Simulation summary

a bilayer with InOCl on top of GeSe was studied in r²SCAN+rVV10, where its areal binding energy equals 11.6 meV Å⁻², its d$_{interlayer}$ equals 3.35 Å and its interface dipole Δ equals -0.0427 eV. Within r²SCAN+rVV10, a bilayer with PtSe$_2$ on top of ZrSe$_2$ is found to have an areal binding energy of 14.8 meV Å⁻², a d$_{interlayer}$ of 3.40 Å and an interface dipole Δ of -0.0687 eV. a bilayer with PtTeSe on top of PdSe$_2$ was studied in r²SCAN+rVV10, where its areal binding energy equals 16.6 meV Å⁻², its d$_{interlayer}$ equals 3.15 Å and its interface dipole Δ equals 0.144 eV. Within r²SCAN+rVV10, a bilayer with InOBr on top of arsenene is found to have an areal binding energy of 10.1 meV Å⁻², a d$_{interlayer}$ of 3.56 Å and an interface dipole Δ of -0.00124 eV.